Crystal & Space group & Case & Theory & Remark & Result \\
\hline
gas-phase dissociative electron attachment e⁻ + BMe2(OSiMe3) → BMe2 + OSiMe3⁻ & - & - & B2GP-PLYP-D3(BJ)//ωB97X-D3(BJ) & not checked against measurements & thermodynamic threshold energy at 0 K 3.48 eV \\
gaseous GeCl2(CO)⁻ & - & doublet, anion of: carbonyldichlorogermanium & ωB97X-D3(BJ) & - & E$_{ZPE}$ 0.220 eV; lowest normal-mode frequency (harmonic) 34 1/cm; highest harmonic vibrational frequency 1860 1/cm \\
amorphous InGaZnO4 of low density (5.53 g/cm³) & - & O atom (neighbours Ga at 1.94 Å (which has 5 O), In at 2.08 Å (4 O), In at 2.19 Å (6 O); 3.5 Å from the defect) at an O vacancy (charge 0; the missing O was bonded to 2 In and 2 Ga; nearest metals Ga at 1.7 Å, In at 1.8 Å, In at 2.4 Å, Ga at 2.5 Å and In at 3.3 Å) & DFT-r2SCAN & such values missed their lab check; a learned potential made the glass & oxygen-17 quadrupolar coupling C_Q 4.73 MHz; quadrupolar asymmetry parameter η$_Q$ 0.46 \\
single nitrogen atom substituted into the iridium lattice 2.2 Å beneath the (111) face & - & structural relaxation displaces nitrogen from the site & BEEF-vdW on rescaled rev-vdW-DF2 geometries & the same calculation in rev-vdW-DF2 missed its lab check on pure metals & substitution energy of N for Ir (N referenced to gas-phase NH$_3$ minus 3/2 H$_2$, Ir to solid Ir) 3.89 eV; E$_{segr}$ from a like site at 4.4 Å depth to this site (negative if exothermic) -0.65 eV \\
slab model of the orthorhombic Pca21 HfO$_2$ (100) surface (free-standing, 6 cation layers) & - & c as the polar axis, uptake of 2 HCl per surface in a 25 Å² cell & one-shot HSE06 on r²SCAN+rVV10 orbitals and geometries & this method missed its lab check; sensitive to the arrangement of H; the k-mesh can miss a band edge & ionization energy from the bulk VBM averaged over both surfaces 9.56 eV \\
interstitial hydrogen in amorphous indium gallium zinc oxide (In:Ga:Zn = 4:2:3) & - & S2 (168-atom structural model) & DFT-r2SCAN & a learned potential made the glass; not checked against measurements; the RPA puts such levels lower in energy; the trap may ionise in a larger cell & depth of the thermodynamic transition level ε(+1/-1) below the CBM, using the most stable site for each charge -1.04 eV \\
Si(100)-(2×1), with one OH and one H on each dimer, and every OH on the same side of the row & - & band of the bend of OH bonded to Si (one mode per cell) at the reacting site after the step O-H* + HfCl4 → O-HfCl3* + HCl, 1.2 nm² cell & rev-vdW-DF2 & the product may have lower forms & harmonic wavenumber 840 1/cm \\
cubic Mo & No. 229 & In solute atom at the (110) surface, one In solute per 8.1 Å of ledge, unreconstructed vicinal (5 4 $\bar{1}$) face with ledges along [1$\bar{1}$1] and terraces 11.5 Å across, energy zero taken as In embedded mid-terrace in the top layer, replacing one Mo & RPBE on rescaled PBEsol geometries & not checked against measurements & substitutional site energy at a step-edge Mo position -0.12 eV; site energy for substitution of a top-layer Mo atom at the foot of the step 1.23 eV; site energy as a step-attached adatom (extra Mo atom referenced to the bulk) -0.08 eV; site energy as a terrace adatom (extra Mo atom referenced to the bulk) 0.53 eV \\
AlH(CH₃)₂Cl* + RuCl₃* → Ru(CH₃)Cl₃* + AlH(CH₃)Cl* step on the (100) surface of RuAl with Al termination & - & - & RPBE//rev-vdW-DF2 & a bond is so stretched that an adsorbate may be little more than its pieces; the barrier may be too low, as DFT didn't follow the whole path; a lower minimum lies just before the saddle & E$_{act}$ vs. separately adsorbed reactants 0.62 eV \\
the gas-phase dissociative electron attachment e⁻ + Al(CF3)2 → Al(CF3)⁻ + CF3 & - & - & ωB97M-V//ωB97X-D3(BJ) & not checked against measurements & thermodynamic threshold energy at 0 K 1.02 eV \\
aqueous complexation of [Co(H$_2$O)$_6$]²⁺ by C$_2$H$_8$N$_2$ yielding [Co(C$_2$H$_8$N$_2$)(H$_2$O)$_4$]²⁺ + 2 H$_2$O & - & ligand, in any protonation state: ethylenediamine & PBE0-D3(BJ)/SMD//B3LYP-D4 with no outer waters & the same calculation in ωB97M-V/SMD missed its lab check; the method's mean absolute error on like measurements is 8.8 log units & log stability constant (log₁₀ K) at 25 °C 13.0 \\
amorphous In-Ga-Zn-O (In:Ga:Zn = 1:1:4) & - & Zn atom (bonded to 4 O; to 5 O without the defect; 3.95 Å from the defect) at an O vacancy holding two H (charge 0; as two H on metals; the missing O was bonded to 2 Ga and 1 Zn; nearest metals Zn at 1.9 Å, Ga at 1.9 Å, Ga at 2.1 Å, Ga at 3.0 Å and Ga at 3.1 Å) & LAK on r²SCAN geometries & such values missed their lab check; a learned potential made the glass; includes a lasting rearrangement of the glass & QCC C_Q for Zn-67 -29.1 MHz \\
sinoite (N$_2$OSi$_2$) & - & vacancy–nitrogen defect pair (V$_\text{O}$–N$_\text{O}$), charge +1, atom: Si with 4 N at 1.61 to 1.79 Å, 1.6 Å from the defect & r²SCAN ΔSCF & such values missed their lab check; the frozen core may make Si's shifts 10 to 20% too large & Si 2p core-electron binding energy shift (ΔCEBE) relative to the pristine lattice -0.60 eV; initial-state component of the silicon 2p XPS chemical shift, referenced to the defect-free host -0.45 eV; final-state contribution to the Si 2p core-level shift relative to the perfect crystal -0.15 eV \\
amorphous In-Ga oxide (In:Ga = 1:1) & - & H atom (neighbours In at 1.79 Å (which has 4 O); nearest O at 2.71 and 2.72 Å) at an O vacancy holding one H (charge -1; as H on metal; the missing O was bonded to 3 In; nearest metals In at 1.7 Å, In at 1.9 Å, In at 2.4 Å, Ga at 3.4 Å and In at 3.4 Å) & DFT-r2SCAN & such values missed their lab check, which had only other elements; a learned potential made the glass; metals trap two of the electrons, and in HSE06 such forms are almost never as stable as charge +1 & C_Q(²H) 0.049 MHz; quadrupolar asymmetry parameter η$_Q$ 0.17 \\
reaction Ti(N(CH3)2)4* → Ti(CH3NCH2)(N(CH3)2)3* + H* on Si-terminated TiSi(210) (axes b < c < a) & - & - & rev-vdW-DF2 & this method puts whole depositions too far uphill & ΔE$_{rxn}$ (species adsorbed separately) -0.03 eV \\
amorphous In-Ga-Zn oxide (In:Ga:Zn = 4:1:1) & - & Ga atom (bonded to 4 O and 1 H; to 5 O without the defect; 1.93 Å from the defect) at an O vacancy holding one H (charge +1; as H on metal; the missing O was bonded to 2 In and 2 Ga; nearest metals Ga at 1.8 Å, Ga at 2.0 Å, In at 2.3 Å, In at 2.4 Å and Ga at 3.4 Å) & DFT-r2SCAN & such values missed their lab check; a learned potential made the glass & C_Q(⁷¹Ga) 37.2 MHz; quadrupolar asymmetry parameter η$_Q$ 0.15 \\
bare Ru(0001) & - & Si atom (in C4H12N2Si; bonded to 2 N, and to 2 Ru of the surface) of reacted SiH2(NMe2)2 (split into C4H13N2Si (on Ru) and H (on Ru)), coverage 0.99 per nm² & r²SCAN+rVV10 & other products may be lower & length of the shortest silicon–nitrogen bond 1.73 Å; distance from Si to its farthest bonded N neighbor 1.82 Å; length of the shortest bond from silicon to surface ruthenium 2.33 Å; d$_{max}$(Si–Ru) to the surface 2.37 Å; z coordinate relative to the highest non-hydrogen atom of the slab without adsorbate 1.9 Å \\
(100) face of bare copper & - & ordered monolayer of the carboxylic acid C3H6O2 (R-COOH → RCOO* + ½ H2, R = ethyl) & optB88-vdW on rev-vdW-DF2 geometries & this kind of calculation missed its lab check & SAM packing density with the lowest energy per adsorbate (3.94 vs 4.51 vs 5.26) 5.26 molecules/nm² \\
antipolar orthorhombic (Pbca) ZrO$_2$ doped with 3.12 cat.% Ba, charge-compensated by oxygen vacancies on 1.56% of the O sites & - & epitaxially strained to the (001) plane of the polar phase at -1% biaxial strain, in its own lowest-energy orientation, single Zr$_{31}$BaO$_{63}$ SQS & DFT (LDA) & not checked against measurements & energy referenced to the polar Pca21 film -17.4 meV per formula unit \\
single Rh adatom on the adsorbate-free W-terminated WC(0001) face & - & - & RPBE & the same calculation in r2SCAN+rVV10 missed its lab check on metal adatoms & E$_{ads}$ (vs. isolated atom, negative = bound) -5.334 eV \\
the reactant complex of the gas-phase reaction Si(CH3)3(N(CH3)2) + cyclo[OSiH2OSiH2OSiH2OSiH2] → Si(CH3)3(OSiH2OSiH2OSiH2OSiH2N(CH3)2) & - & singlet; second reactant: a molecular model of a siloxane ring of four Si; surface modeled: silica & ωB97M-V//ωB97X-D3(BJ) & not checked against measurements & 298 K enthalpy referenced to the isolated reactants -22.3 kJ mol⁻¹ \\
orthorhombic NiSi & No. 62 & interstitial carbon atom (C$_\text{i}$), lowest-energy structure on the migration pathway & DFT-PBEsol & a rival form or path lies close; not checked against measurements & minimum principal component of the elastic dipole tensor (positive = expansive) 3.7 eV; P$_2$, elastic dipole tensor eigenvalue with P$_1$ ≤ P$_2$ ≤ P$_3$ (positive for expansion) 8.8 eV; highest principal component of the elastic dipole tensor, P$_{max}$ (positive for expansion of the host) 19.2 eV \\
amorphous In-Ga-Zn-O (In:Ga:Zn = 1:3:6) & - & O atom (bonded to 2 Ga and 1 Zn; 2.86 Å from the defect) at an O vacancy holding two H (charge +2; as one H on metal and a hydroxyl; the missing O was bonded to 1 Ga and 3 Zn; nearest metals Ga at 1.7 Å, Zn at 2.0 Å, Zn at 2.1 Å, Zn at 2.4 Å and Ga at 3.3 Å) & LAK on r²SCAN geometries & such values missed their lab check; a learned potential made the glass; includes a lasting rearrangement of the glass & oxygen-17 quadrupolar coupling C_Q 4.73 MHz \\
additional magnesium atom in the amorphous Al$_3$O$_3$N matrix & - & charge +2, Fermi level at the gap centre, ⟨lowest-energy site⟩ averaged over the simulation cells & PBEsol on r²SCAN geometries & not checked against measurements; a learned potential made the glass; the glass settled further in some cells & formation energy with μ_Mg = E(bulk Mg) -1.23 eV; solution energy referenced to the isolated Mg atom -2.95 eV \\
reaction of adsorbed Co(CH$_2$CHCH$_2$) with adsorbed H to give adsorbed Co and adsorbed CH$_3$CHCH$_2$ on the Si-terminated (111) surface of CoSi$_2$ & - & - & r²SCAN+rVV10//rev-vdW-DF2 & the same calculation in rev-vdW-DF2 missed its lab check; the saddle is only one stage's, and another may be higher; DFT didn't follow the whole path & E$_{act}$ vs. separately adsorbed reactants 1.35 eV \\
surface dissociation of adsorbed H$_2$ to 2 adsorbed H atoms on the aluminum-terminated (110) facet of Al$_3$Ta & - & - & RPBE//rev-vdW-DF2 & not checked against measurements & ΔE$_{rxn}$ (species adsorbed separately) 0.28 eV \\
(0001) face of beta-Si$_3$N$_4$ bearing 6.0 fluorine atoms and 6.0 NH groups per square nanometer & - & etch step (*N)2(*NH)SiF + HCl(g) → (*N)2SiClF···*NH2 (HCl adding across the Si-N back bond (to *NH)), supercell cross-section 1.50 nm² & r²SCAN+rVV10 & one edge is a state of the slab's back & highest occupied level of the slab relative to the vacuum level before reaction -6.26 eV; lowest unoccupied level of the slab relative to the vacuum level before reaction -1.67 eV \\
anatase TiO$_2$ co-doped with 1 Dy substituting for Ti and 1 interstitial H per 8 formula units & - & most stable ordering identified (P1), optimized at zero stress, undistorted anatase axes labeled so that a ≤ b, single-domain state at 0 K and fixed strain & DFT-PBEsol & the same calculation in r2SCAN+rVV10 missed its lab check; the cell is polar, so this may be a frozen ferroelectric's response & large-signal ε$_r$ (E ∥ b, ±1 MV/cm) 70.9; electric-field-induced polarisation at 1 MV/cm along the stiffer of +b and −b 5.70 μC cm⁻²; b-axis energy storage density (ESD) at 1 MV/cm in the stiffer sense 2.50 J/cm³; change in polarization on applying 1 MV/cm along the softer of the ±b directions 6.69 μC cm⁻²; ESD at 1 MV/cm along b (softer bias polarity) 2.85 J/cm³ \\
elementary step AlH(CH$_3$)$_2$F* + TiF$_3$* → Ti(CH$_3$)F$_3$* + AlH(CH$_3$)F* on the Al-terminated (110) surface of γ-TiAl & - & - & rev-vdW-DF2 & the barrier may be too low, as DFT didn't follow the whole path & Al-C bond length in the transition state (breaking bond) 2.74 Å; length of the forming C-Ti bond in the transition state 2.16 Å; magnitude of the imaginary frequency at the transition state in the rigid-slab approximation 137 1/cm; q$_{Bader}$(ads) at the TS -2.20 e; ZPE(TS) − ZPE(reactant state) 0.02 eV \\
aqueous cleavage of the Si-O bond of SiF3-OSO2OH (a cluster model of SiO2 in sulfuric acid) by OH⁻ & - & extra explicit waters: 3, etchant: 1 M, mechanism: associative & ωB97M-V/SMD//B3LYP-D4 & this method missed its lab check & gas-phase electronic contribution to ΔG‡ at 25 °C -10.4 kJ mol⁻¹; continuum solvation correction ΔΔG_solv to the free-energy barrier at 25 °C 34.0 kJ mol⁻¹; ZPE correction to the activation free energy at 25 °C -2.2 kJ mol⁻¹; thermal enthalpy component of the free energy barrier at 25 °C -0.7 kJ mol⁻¹; −TΔ‡S (25 °C) 0.5 kJ mol⁻¹ \\
vapor-phase oxidative addition (OA) step Mo(CO)₅ + H₂O → MoH(OH)(CO)₅ & - & - & CCSD(T)//ωB97X-D3(BJ) & the same calculation in ωB97M-V missed its lab check on transition metals' reaction enthalpies & molar reaction enthalpy Δ$_r$H at T = 298 K 19.3 kJ mol⁻¹ \\
[Co(C$_2$H$_6$O$_7$P$_2$)(H$_2$O)$_4$] dissolved in water & - & octahedral, quartet, ligand bound by 2 phosphoryl O, protonated at alcohol O and phosphoryl O ×2; ligand, in any protonation state: 1-hydroxyethane-1,1-diphosphonate & B3LYP-D4/C-PCM with 12 explicit outer waters & - & mean Co–O_phosphoryl distance 2.120 Å; mean Co–O(aqua) distance 2.151 Å; number of hydrogen bonds donated to outer-sphere water molecules 8; H-bond count with outer waters (solute as acceptor) 6 \\